δ-Al3Ni2 in P-3m1, +1% uniaxial strain along [0001] | PW91 (remark: doubtful) | strain energy Es: 1.164 meV per atom
tetragonal ZnCdS2 in #115, (001) biaxial strain, ε = -1.2% | PBE+D3(BJ) | strain energy Es: 1.284 meV per atom | mean in-plane stress σ∥ (positive = tensile): -0.725 GPa
hexagonal BN in #187, under biaxial strain of -4.5% in the (0001) plane, other dimensions fixed | DFT-LDA | strain energy Es: 141.5 meV per atom | mean in-plane stress σ∥ (positive = tensile): -66.31 GPa
tetragonal ZnMgO2 in #123, under biaxial strain of +2.4% in the (001) plane, other dimensions fixed | rigid-ion Morse (force field) | strain energy Es: 12.55 meV per atom | mean in-plane stress σ∥ (positive = tensile): 8.336 GPa
rock-salt HfC in Fm-3m, +1% biaxial strain in the (110) plane | PET-OMat-S (machine-learned potential) | strain energy Es: 3.793 meV per atom | mean in-plane stress σ∥ (positive = tensile): 4.859 GPa
low quartz (SiO2), (0001) biaxial strain, ε = -1% | BKS (force field) | strain energy Es: 0.755 meV per atom | mean in-plane stress σ∥ (positive = tensile): -0.969 GPa
ZnO in F-43m, +2.4% uniaxial strain along [110], other dimensions held | Tersoff (force field) | strain energy Es: 3.895 meV per atom | uniaxial stress σ (positive in tension): 4.155 GPa
cubic ZnTe in #216, (001) biaxial strain, ε = +0.5% | Stillinger-Weber (force field) | strain energy Es: 0.305 meV per atom | mean in-plane stress σ∥ (positive = tensile): 0.346 GPa
rocksalt PbSe in #225, (001) biaxial strain, ε = -1.6% | DFT-LDA | strain energy Es: 7.069 meV per atom | mean in-plane stress σ∥ (positive = tensile): -2.790 GPa
Na2Te in Fm-3m, +0.8% uniaxial strain along [110] | GGA-PBE | strain energy Es: 0.445 meV per atom | uniaxial stress σ (positive in tension): 0.244 GPa
2H-SiC in #186, (0001) biaxial strain, ε = +0.8% | PBE+D3(BJ) | strain energy Es: 2.490 meV per atom | mean in-plane stress σ∥ (positive = tensile): 4.703 GPa
O3-RhNaO2 in #166, under biaxial strain of +3% in the (11-20) plane, other dimensions fixed | PET-OMat-S (machine-learned potential) | strain energy Es: 15.43 meV per atom | mean in-plane stress σ∥ (positive = tensile): 6.928 GPa
tetragonal PtK2Br4 in #123, (001) biaxial strain, ε = +1% | PET-MAD-S 1.6 (machine-learned potential) | strain energy Es: 0.733 meV per atom | mean in-plane stress σ∥ (positive = tensile): 0.318 GPa
fluorite-type Ga2Pt, (110) biaxial strain, ε = +1% | GGA-PBEsol (remark: doubtful) | strain energy Es: 1.419 meV per atom
body-centered cubic Na, +6.75% [110]/[001] shear strain | EAM (force field) | strain energy Es: 3.172 meV per atom | shear stress σs: 0.386 GPa
B3 AlAs, uniaxially strained by +1.5% along [110] | SevenNet-l3i5 (machine-learned potential) | strain energy Es: 1.377 meV per atom | uniaxial stress σ (positive in tension): 1.251 GPa
antifluorite Li2Se, uniaxially strained by -0.8% along [001] | PET-OMAD-S (machine-learned potential) | strain energy Es: 0.183 meV per atom | uniaxial stress σ (positive in tension): -0.428 GPa
wurtzite GaN in #186, (0001) biaxial strain, ε = -2.25% | Stillinger-Weber (force field) | strain energy Es: 15.25 meV per atom | mean in-plane stress σ∥ (positive = tensile): -9.728 GPa
cubic YB6 in #221, (001) biaxial strain, ε = +1.5% | PET-MAD-S 1.6 (machine-learned potential) | strain energy Es: 6.013 meV per atom | mean in-plane stress σ∥ (positive = tensile): 6.504 GPa
NaCl-type CaSe, uniaxially strained by +1% along [001] | GGA-PBE | strain energy Es: 0.786 meV per atom | uniaxial stress σ (positive in tension): 0.944 GPa
rhombohedral NaNCO in #160, (11-20) biaxial strain, ε = +1% | PET-OMat-S (machine-learned potential) | strain energy Es: 0.556 meV per atom | mean in-plane stress σ∥ (positive = tensile): 0.627 GPa
PbTiO3 in P4mm, +2% biaxial strain in the (001) plane | optB88-vdW | strain energy Es: 4.858 meV per atom | mean in-plane stress σ∥ (positive = tensile): 3.304 GPa
zincblende CdTe in #216, (001) biaxial strain, ε = +1% | Stillinger-Weber (force field) | strain energy Es: 0.985 meV per atom | mean in-plane stress σ∥ (positive = tensile): 0.454 GPa
tetragonal B2NAs in #115, uniaxially strained by -3% along [110] | GGA-PBEsol | strain energy Es: 8.840 meV per atom | uniaxial stress σ (positive in tension): -9.802 GPa